First-principles data

compound; system; theory; remark; transition level above valence band of 4H-SiC (0/-1) [eV]; transition level above valence band of 4H-SiC (-1/-2) [eV]
an O vacancy with added 2 F near the interface of SiO2 on the polar faces of 4H-SiC; 0.7 Å into the amorphous SiO2 from interface 2, the C face, (000-1), of 4H-SiC against SiO2; TASK; "one site in one model; a metastable level in HSE06; its depth differs with its charge; the same calculation in HSE06 missed its lab check"; 2.16; 2.12